Calculated properties

Within GGA-PBEsol, CuSm2RbS4 (space group #63) is found to have a PBEsol frequency of the softest mode among q = 0 optical phonons and cell-doubling phonons of 25 cm-1.
CuNa2RbCl4 (space group #63) (element: Cu) was studied in GGA-PBEsol, where its PBEsol frequency of the softest mode among q = 0 optical phonons and cell-doubling phonons equals -26 cm-1.
CuAc2RbSeS3 (space group #63) (element: Cu) was studied in GGA-PBEsol, where its PBEsol frequency of the softest mode among q = 0 optical phonons and cell-doubling phonons equals 19 cm-1.